Calculated properties

formula; symmetry; theory; remark; result; measured
orthorhombic In₁₁VMo₁₂O₄₈ (indium vanadium molybdenum oxide); Cmmm, #65; r²SCAN+U; the magnetic order is undecided; "maximum magnetic moment on an individual atom 1.51 Bohr magnetons; saturation magnetisation μ_0M_s 0.19 T; energetic preference for ferromagnetism over the lowest-lying alternative ordering 0.0 meV per magnetic atom"; -
rhombohedral intermetallic MnPd₁₂Cu₆; R3̄, #148; r²SCAN; -; "maximum magnetic moment on an individual atom 4.15 Bohr magnetons; saturation magnetisation μ_0M_s 0.00 T; abs(P(E_F)) 0.00 %; energetic preference for ferromagnetism over the lowest-lying alternative ordering -9 meV per magnetic atom"; -
Y2Ni9Ga; Cmmm; r²SCAN; -; "maximum magnetic moment on an individual atom 0.45 Bohr magnetons; saturation magnetisation μ_0M_s 0.14 T; abs(P(E_F)) 46 %; energetic preference for ferromagnetism over the lowest-lying alternative ordering 14 meV per magnetic atom"; -
Magnéli phase tetravanadium heptoxide; -; r²SCAN+U+rVV10; -; "maximum magnetic moment on an individual atom 1.42 Bohr magnetons; saturation magnetisation μ_0M_s 0.63 T; energetic preference for ferromagnetism over the lowest-lying alternative ordering 8 meV per magnetic atom"; -
orthorhombic intermetallic Mn₅Co₃; Cmmm, #65; r²SCAN; -; "maximum magnetic moment on an individual atom 3.42 Bohr magnetons; saturation magnetisation μ_0M_s 1.66 T; abs(P(E_F)) 88 %"; -
tetragonal intermetallic TiVAl₂; P4/mmm, #123; r²SCAN; -; "maximum magnetic moment on an individual atom 1.62 Bohr magnetons; saturation magnetisation μ_0M_s 0.00 T; abs(P(E_F)) 0.00 %; energetic preference for ferromagnetism over the lowest-lying alternative ordering -98 meV per magnetic atom"; -
monoclinic intermetallic Fe₃Al₈; C2/c, #15; r²SCAN; -; "maximum magnetic moment on an individual atom 1.17 Bohr magnetons; saturation magnetisation μ_0M_s 0.00 T; abs(P(E_F)) 0.00 %; energetic preference for ferromagnetism over the lowest-lying alternative ordering -54 meV per magnetic atom"; -
tetragonal intermetallic Fe₅GaAl₂; I4/mmm, #139; r²SCAN; -; "maximum magnetic moment on an individual atom 2.67 Bohr magnetons; saturation magnetisation μ_0M_s 0.00 T; abs(P(E_F)) 0.00 %; energetic preference for ferromagnetism over the lowest-lying alternative ordering -29 meV per magnetic atom"; -
Zr3TaFe8; P3m1; r²SCAN; -; "maximum magnetic moment on an individual atom 2.63 Bohr magnetons; saturation magnetisation μ_0M_s 1.01 T; abs(P(E_F)) 15 %; energetic preference for ferromagnetism over the lowest-lying alternative ordering 45 meV per magnetic atom"; -
gamma′-U₂Mo; -; r²SCAN+rVV10; -; "maximum magnetic moment on an individual atom 0.98 Bohr magnetons; saturation magnetisation μ_0M_s 0.00 T; abs(P(E_F)) 0.00 %; energetic preference for ferromagnetism over the lowest-lying alternative ordering -6 meV per magnetic atom"; -
tau-phase U₂Co₂₁B₆; -; r²SCAN; -; "maximum magnetic moment on an individual atom 1.99 Bohr magnetons; saturation magnetisation μ_0M_s 0.93 T; abs(P(E_F)) 78 %"; -
orthorhombic BaNpO₄ (barium neptunium oxide); Pbcm, #57; r²SCAN+U; -; "maximum magnetic moment on an individual atom 0.93 Bohr magnetons; saturation magnetisation μ_0M_s 0.00 T; energetic preference for ferromagnetism over the lowest-lying alternative ordering -5 meV per magnetic atom"; -
CaV2O5; Pmmn; HSE; -; "maximum magnetic moment on an individual atom 0.70 Bohr magnetons; saturation magnetisation μ_0M_s 0.00 T; energetic preference for ferromagnetism over the lowest-lying alternative ordering -12 meV per magnetic atom"; -
tetragonal VBe₁₆Sn₇Ge₈As₃₂; P4̄, #81; r²SCANh; the magnetic order is undecided; "maximum magnetic moment on an individual atom 1.28 Bohr magnetons; saturation magnetisation μ_0M_s 0.01 T"; -
tetragonal intermetallic Fe₅Ni₃; P4/mmm, #123; r²SCAN; -; "maximum magnetic moment on an individual atom 2.95 Bohr magnetons; saturation magnetisation μ_0M_s 2.06 T; abs(P(E_F)) 58 %; energetic preference for ferromagnetism over the lowest-lying alternative ordering 29 meV per magnetic atom"; Fe0.625Ni0.375 (alloy): saturation moment per atom 1.914 μB (2 K, mean moment, mainly fcc)
tetragonal intermetallic Y₅Co₂Au; I4/mcm, #140; r²SCAN; -; "maximum magnetic moment on an individual atom 1.23 Bohr magnetons; saturation magnetisation μ_0M_s 0.00 T; abs(P(E_F)) 0.00 %; energetic preference for ferromagnetism over the lowest-lying alternative ordering -32 meV per magnetic atom"; -
monoclinic Ce₂W₂Si₂C; C2/m, #12; r²SCAN; -; "maximum magnetic moment on an individual atom 0.77 Bohr magnetons; saturation magnetisation μ_0M_s 0.00 T; abs(P(E_F)) 0.00 %; energetic preference for ferromagnetism over the lowest-lying alternative ordering -7 meV per magnetic atom"; -
monoclinic Sr₈V₆O₁₉ (strontium vanadium oxide); C2/m, #12; r²SCAN; the magnetic order is undecided; "maximum magnetic moment on an individual atom 1.00 Bohr magnetons; saturation magnetisation μ_0M_s 0.22 T; abs(P(E_F)) 100 %; energetic preference for ferromagnetism over the lowest-lying alternative ordering -1 meV per magnetic atom"; -
triclinic V₇(PO₄)₆; P1̄, #2; r²SCAN+U; -; "maximum magnetic moment on an individual atom 2.23 Bohr magnetons; saturation magnetisation μ_0M_s 0.00 T; energetic preference for ferromagnetism over the lowest-lying alternative ordering -8 meV per magnetic atom"; -
rhombohedral Sc₁₇VB₃₆ (scandium vanadium boride); R3̄m, #166; r²SCAN; the magnetic order is undecided; "maximum magnetic moment on an individual atom 0.72 Bohr magnetons; saturation magnetisation μ_0M_s 0.01 T; abs(P(E_F)) 6 %; energetic preference for ferromagnetism over the lowest-lying alternative ordering 2 meV per magnetic atom"; -
hexagonal MoCrP₂ (molybdenum chromium phosphide); P6₃/mmc, #194; r²SCAN; -; "maximum magnetic moment on an individual atom 2.51 Bohr magnetons; saturation magnetisation μ_0M_s 0.00 T; abs(P(E_F)) 0.00 %; energetic preference for ferromagnetism over the lowest-lying alternative ordering -178 meV per magnetic atom"; -
hexagonal MnFe₆Ge (manganese iron germanide); P6̄m2, #187; r²SCAN; -; "maximum magnetic moment on an individual atom 3.90 Bohr magnetons; saturation magnetisation μ_0M_s 1.24 T; abs(P(E_F)) 7 %; energetic preference for ferromagnetism over the lowest-lying alternative ordering -39 meV per magnetic atom"; -
cubic Fe₆₄PdSi₆₃ (iron palladium silicide); Pm3̄m, #221; r²SCAN; the magnetic order is undecided; "maximum magnetic moment on an individual atom 0.40 Bohr magnetons; saturation magnetisation μ_0M_s 0.00 T; abs(P(E_F)) 0.00 %; energetic preference for ferromagnetism over the lowest-lying alternative ordering -1 meV per magnetic atom"; -
triclinic Zn₄Cr₃Mo(P₂O₇)₄; P1, #1; r²SCAN+U; the magnetic order is undecided; "maximum magnetic moment on an individual atom 3.12 Bohr magnetons; saturation magnetisation μ_0M_s 0.19 T; energetic preference for ferromagnetism over the lowest-lying alternative ordering -1 meV per magnetic atom"; -
Pt15TcSe16; Fmmm; r²SCAN; -; "maximum magnetic moment on an individual atom 2.25 Bohr magnetons; saturation magnetisation μ_0M_s 0.00 T; energetic preference for ferromagnetism over the lowest-lying alternative ordering -4 meV per magnetic atom"; -
monoclinic MnGa₃₁Sb₂₄As₈; Cm, #8; r²SCAN+rVV10; -; "maximum magnetic moment on an individual atom 4.01 Bohr magnetons; saturation magnetisation μ_0M_s 0.03 T; abs(P(E_F)) 59 %; energetic preference for ferromagnetism over the lowest-lying alternative ordering 4 meV per magnetic atom"; -
monoclinic Bi₈CrSb₃S₁₆Br₄; C2/m, #12; r²SCAN+rVV10; -; "maximum magnetic moment on an individual atom 2.77 Bohr magnetons; saturation magnetisation μ_0M_s 0.00 T; energetic preference for ferromagnetism over the lowest-lying alternative ordering -3 meV per magnetic atom"; -
monoclinic Ru₂O₅ (ruthenium oxide); C2/c, #15; r²SCAN; -; "maximum magnetic moment on an individual atom 0.96 Bohr magnetons; saturation magnetisation μ_0M_s 0.00 T; abs(P(E_F)) 0.00 %; energetic preference for ferromagnetism over the lowest-lying alternative ordering -106 meV per magnetic atom"; -
orthorhombic ordered Mn₅Ge₁.₅Si₁.₅; Amm2, #38; r²SCAN; -; "maximum magnetic moment on an individual atom 3.35 Bohr magnetons; saturation magnetisation μ_0M_s 1.60 T; abs(P(E_F)) 16 %; energetic preference for ferromagnetism over the lowest-lying alternative ordering 27 meV per magnetic atom"; -
hexagonal Mn₂ZnC (manganese zinc carbide); P6₃/mmc, #194; r²SCAN; -; "maximum magnetic moment on an individual atom 2.56 Bohr magnetons; saturation magnetisation μ_0M_s 0.00 T; abs(P(E_F)) 0.00 %; energetic preference for ferromagnetism over the lowest-lying alternative ordering -4 meV per magnetic atom"; -
monoclinic Nb₂Te₃ (niobium telluride); C2/m, #12; r²SCAN; the magnetic order is undecided; "maximum magnetic moment on an individual atom 0.09 Bohr magnetons; saturation magnetisation μ_0M_s 0.01 T; abs(P(E_F)) 2 %; energetic preference for ferromagnetism over the lowest-lying alternative ordering 0.0 meV per magnetic atom"; -
tetragonal CrO(PO₄); P4/n, #85; r²SCAN+rVV10; -; "maximum magnetic moment on an individual atom 0.79 Bohr magnetons; saturation magnetisation μ_0M_s 0.15 T; energetic preference for ferromagnetism over the lowest-lying alternative ordering 1 meV per magnetic atom"; -